compound  symmetry  method  result  experimental value
Bi$_3$S$_4$Cl  P2$_1$/m  r2SCAN  high-frequency relative permittivity 8.82; lowest zone-centre optical mode frequency 10 cm-1; highest zone-centre phonon wavenumber with the longitudinal-optical (LO) correction 309 cm-1; mean infrared-active phonon frequency 14 cm-1  -
Mg2Ti3O8  C2/m  r2SCANh  high-frequency relative permittivity 4.30; lowest zone-centre optical mode frequency 95 cm-1; highest zone-centre phonon wavenumber with the longitudinal-optical (LO) correction 794 cm-1  -
AlO(OH)  Pmn2$_1$  r2SCAN  high-frequency relative permittivity 3.01; lowest zone-centre optical mode frequency 286 cm-1; highest zone-centre phonon wavenumber with the longitudinal-optical (LO) correction 2934 cm-1; mean infrared-active phonon frequency 447 cm-1  -
La$_3$SiN$_4$F  Pnma  r2SCANh  high-frequency relative permittivity 6.04; lowest zone-centre optical mode frequency 72 cm-1; highest zone-centre phonon wavenumber with the longitudinal-optical (LO) correction 916 cm-1  -
Ca$_2$MnO$_4$  I4$_1$/acd  PBEsol+U  high-frequency relative permittivity 6.09; lowest zone-centre optical mode frequency 56 cm-1; highest zone-centre phonon wavenumber with the longitudinal-optical (LO) correction 810 cm-1; wavenumber of the lowest infrared-active vibration 121 cm-1; static birefringence 1.49  -
SrLaTiTaO$_4$N$_2$  P2$_1$  HSE06  high-frequency relative permittivity 6.06; lowest zone-centre optical mode frequency 76 cm-1; highest zone-centre phonon wavenumber with the longitudinal-optical (LO) correction 939 cm-1  -
PbTiO$_3$  Cmcm  HSE06  high-frequency relative permittivity 6.33; lowest zone-centre optical mode frequency -93 cm-1; highest zone-centre phonon wavenumber with the longitudinal-optical (LO) correction 831 cm-1  PbTiO3 (P4mm): electronic permittivity 7 (300 K)
Li$_5$Nb$_5$WO$_{18}$  P3  r2SCANh  high-frequency relative permittivity 4.73; lowest zone-centre optical mode frequency 80 cm-1; highest zone-centre phonon wavenumber with the longitudinal-optical (LO) correction 988 cm-1  -
CsBa2SiO4F  I4/mcm  r2SCAN  high-frequency relative permittivity 3.15; lowest zone-centre optical mode frequency 49 cm-1; highest zone-centre phonon wavenumber with the longitudinal-optical (LO) correction 936 cm-1  -
NaAlSi$_6$O(CN$_2$)$_4$N$_6$  P2$_1$  PBE0  high-frequency relative permittivity 2.98; lowest zone-centre optical mode frequency 18 cm-1; highest zone-centre phonon wavenumber with the longitudinal-optical (LO) correction 2417 cm-1  -
MgHgS2  R-3m  HSEsol  high-frequency relative permittivity 5.18; lowest zone-centre optical mode frequency 86 cm-1; highest zone-centre phonon wavenumber with the longitudinal-optical (LO) correction 435 cm-1  -
Ga$_4$Al$_2$P$_4$S$_3$  Pmn2$_1$  r2SCANh  high-frequency relative permittivity 6.60; lowest zone-centre optical mode frequency 32 cm-1; highest zone-centre phonon wavenumber with the longitudinal-optical (LO) correction 568 cm-1  -
LiCd$_2$AlTe$_4$  Pmn2$_1$  r2SCAN  high-frequency relative permittivity 6.37  -
GeSi$_2$O$_6$  P4$_3$2$_1$2  r2SCAN  high-frequency relative permittivity 2.38; lowest zone-centre optical mode frequency 59 cm-1; highest zone-centre phonon wavenumber with the longitudinal-optical (LO) correction 1209 cm-1  -
Sr(BrO$_3$)$_2$  P2$_1$  r2SCAN  high-frequency relative permittivity 2.77; lowest zone-centre optical mode frequency 37 cm-1; highest zone-centre phonon wavenumber with the longitudinal-optical (LO) correction 862 cm-1  -
CrNbO4  C2/m  HSE06, on the structure from r2SCAN+U  high-frequency relative permittivity 4.53  -
Ca$_3$CdO$_4$  R$\bar{3}$m  r2SCAN  high-frequency relative permittivity 3.87; lowest zone-centre optical mode frequency 95 cm-1; highest zone-centre phonon wavenumber with the longitudinal-optical (LO) correction 559 cm-1  -
NaBO$_2$  R$\bar{3}$c  r2SCAN  high-frequency relative permittivity 2.37; lowest zone-centre optical mode frequency 60 cm-1; highest zone-centre phonon wavenumber with the longitudinal-optical (LO) correction 1582 cm-1  -
BaLaScZrO6  C2/m  LDA  high-frequency relative permittivity 5.06; lowest zone-centre optical mode frequency 63 cm-1; highest zone-centre phonon wavenumber with the longitudinal-optical (LO) correction 762 cm-1; mean infrared-active phonon frequency 130 cm-1  -
delafossite CuScO$_2$  R$\bar{3}$m  r2SCAN+U  high-frequency relative permittivity 5.02; lowest zone-centre optical mode frequency 133 cm-1; highest zone-centre phonon wavenumber with the longitudinal-optical (LO) correction 747 cm-1; wavenumber of the lowest infrared-active vibration 133 cm-1; static birefringence 1.04  -
α-AlF$_3$  R$\bar{3}$c  r2SCAN  high-frequency relative permittivity 1.93; lowest zone-centre optical mode frequency 119 cm-1; highest zone-centre phonon wavenumber with the longitudinal-optical (LO) correction 805 cm-1  -
AgAuI$_2$  C2/c  HSEsol  high-frequency relative permittivity 5.32; lowest zone-centre optical mode frequency 25 cm-1; highest zone-centre phonon wavenumber with the longitudinal-optical (LO) correction 206 cm-1  -
CdTi$_2$O$_5$  Cmcm  r2SCAN  high-frequency relative permittivity 5.13; lowest zone-centre optical mode frequency 71 cm-1; highest zone-centre phonon wavenumber with the longitudinal-optical (LO) correction 872 cm-1; mean infrared-active phonon frequency 206 cm-1; smallest eigenvalue of the total (electronic + ionic) static dielectric tensor 20.4  -
ZnBe(CN$_2$)$_2$  I$\bar{4}$2d  r2SCANh  high-frequency relative permittivity 3.44; lowest zone-centre optical mode frequency 49 cm-1; highest zone-centre phonon wavenumber with the longitudinal-optical (LO) correction 2315 cm-1  -
CrTi$_2$V$_2$O$_8$  P1  PBEsol+U, on the structure from r2SCAN+U  high-frequency relative permittivity 11.57  -
PbSnGe2Te4  R3m  r2SCAN  high-frequency relative permittivity 34.81  -
Ti$_{10}$SiO$_{22}$  C2  r2SCANh  high-frequency relative permittivity 5.22; lowest zone-centre optical mode frequency 67 cm-1; highest zone-centre phonon wavenumber with the longitudinal-optical (LO) correction 1040 cm-1  -
HBO$_2$  C2  r2SCAN  high-frequency relative permittivity 2.72; lowest zone-centre optical mode frequency 237 cm-1; highest zone-centre phonon wavenumber with the longitudinal-optical (LO) correction 3577 cm-1  -
ordered Ba$_{0.75}$Sr$_{0.25}$ZrO$_3$  P4$_2$/nmc  r2SCAN  high-frequency relative permittivity 4.43; lowest zone-centre optical mode frequency 51 cm-1; highest zone-centre phonon wavenumber with the longitudinal-optical (LO) correction 795 cm-1; mean infrared-active phonon frequency 101 cm-1; smallest eigenvalue of the total (electronic + ionic) static dielectric tensor 44.5  -
Ge$_2$B$_2$As$_4$O$_{13}$  Pba2  HSE06  high-frequency relative permittivity 2.55; lowest zone-centre optical mode frequency 11 cm-1; highest zone-centre phonon wavenumber with the longitudinal-optical (LO) correction 1437 cm-1  -
AgNbO$_3$  R3c  r2SCAN  high-frequency relative permittivity 6.18  -
BaGa$_2$O$_4$  P$\bar{3}$1m  r2SCANh  high-frequency relative permittivity 3.12; lowest zone-centre optical mode frequency -44 cm-1; highest zone-centre phonon wavenumber with the longitudinal-optical (LO) correction 913 cm-1  -